Computed values

1. MnAuSb in F-43m, on the lattice of MnPtSb: DFT (PBE) mean distance to the nearest neighbour 2.697 Å, mean distance from the Au site to its 8 nearest neighbours 2.697 Å
2. cesium barium iodide (CsBaI3) in Pm-3m, at the lattice parameters of CsPbI3: DFT (PBE) mean distance to the nearest neighbour 3.469 Å, mean distance from the Ba site to its 6 nearest neighbours 3.203 Å
3. Al3 N1 P1 Sb1 in Imm2, at the lattice parameters of Ga3PNSb: DFT (PBE) mean distance to the nearest neighbour 2.266 Å, mean distance from the Al site to its first shell of neighbours 2.292 Å
4. tantalum antimonide (Ta3Sb2) in R-3m, at the lattice parameters of V3Sb2: r2SCAN meta-GGA mean distance to the nearest neighbour 2.735 Å, mean distance from the Ta site to its 11 nearest neighbours 2.784 Å
5. Cd4ZnTe5 in Imm2, -3% biaxial strain in the (001) plane, other dimensions held: r2SCAN meta-GGA mean distance to the nearest neighbour 2.710 Å, shortest distance from Te to its first shell of neighbours 2.603 Å, longest distance from Te to its first shell of neighbours 2.789 Å
6. Hg6 S1 Se4 Te1 in P3m1, at the lattice parameters of Cd6SSe4Te: DFT (PBE) mean distance to the nearest neighbour 2.670 Å, mean distance from the Hg site to its 4 nearest neighbours 2.697 Å
7. LiNbS2 in P-6m2, -1.5% biaxial strain in the (0001) plane, other dimensions held: DFT (PBEsol) mean distance to the nearest neighbour 2.451 Å, shortest distance from Nb to its first shell of neighbours 2.454 Å, longest distance from Nb to its first shell of neighbours 2.520 Å
8. hcp lithium in P63/mmc: DFT (PBEsol) (remark: doubtful: the k-mesh, or the interpolation on it, may be too coarse) mean distance to the nearest neighbour 3.026 Å, lattice constant a 3.026 Å, lattice constant c 5.066 Å; vs measured: a = 3.111 Å (hexagonal)
9. Ge5 Si1 Sn2 in P3m1, (0001) in-plane biaxial strain of -2.4%, no out-of-plane cell relaxation: DFT (PBEsol) mean distance to the nearest neighbour 2.461 Å, shortest distance from Ge to its first shell of neighbours 2.401 Å, longest distance from Ge to its first shell of neighbours 2.624 Å
10. MnGeO3 (manganese metagermanate) in R3, at the lattice parameters of MnSnO3: DFT (PBEsol) mean distance to the nearest neighbour 1.925 Å, mean distance from the Ge site to its 6 nearest neighbours 2.095 Å
11. AuScZn2 in Fm-3m, on the lattice of AuAgZn2: DFT (PBEsol) mean distance to the nearest neighbour 2.702 Å, mean distance from the Sc site to its 8 nearest neighbours 2.702 Å
12. 3R-tungsten disulfide, (0001) in-plane biaxial strain of -3.6%, no out-of-plane cell relaxation: PBE+D3(BJ) mean distance to the nearest neighbour 2.385 Å, shortest distance from W to its first shell of neighbours 2.384 Å, longest distance from W to its first shell of neighbours 2.385 Å